Simulation summary

Crystal, System, Functional, Remark, "E_B(Zn 2p3/2) (adsorbate-free surface E_vac = 0, calibrated to one experimental line) [eV]"
hydroxyl-terminated wurtzite ZnO(0001) with bridging OH at a surface density of 5.6 nm⁻², "surface Zn atom (bonded to 4 O; 1.3 Å below the adsorbate-free surface's top heavy atom; one of 2 alike) beside intact adsorbed AlCl3, coverage 0.92 per nm²", PBEsol ΔSCF on r2SCAN+rVV10 geometries, "its lab check passed, but had no case like this; the slab has an unscreened polarization field; partly dissociated, with a bond stretched by over 18%; the slab's own field lowers the top's lines by roughly 0.2 eV against the substrate's; its calibration, in a metal, may not carry over; at best metastable, as a reacted form is lower; a bond of the surface opens", 1024.62